formula & symmetry & method & EPC constant λ at a p-type doping level of 0.1 holes/atom (r2SCAN) & r2SCAN ω$_{ln}$ for hole doping of 0.1 per atom [meV] & T$_c$ (anisotropic, r2SCAN, 0.1 holes/atom) [K] & superconducting critical temperature T$_c$ at a hole concentration of 0.1 per atom in r2SCAN [K] \\
\hline
tetragonal Ag$_2$CdGeTe$_4$ & I$\bar{4}$, #82 & r²SCAN & 0.43 & 6.1 & 0.4 & 0.3 \\
orthorhombic BaAg$_2$SnS$_4$ & I222, #23 & r²SCAN & 1.04 & 3.8 & 3.5 & 3.0 \\
Ag2CdSnSeS3 & Cm & r²SCAN & 0.33 & 8.6 & 0.1 & 0.0 \\
tetragonal CuAlGeTe$_4$ & I$\bar{4}$, #82 & r²SCAN & 0.35 & 8.6 & 0.2 & 0.1 \\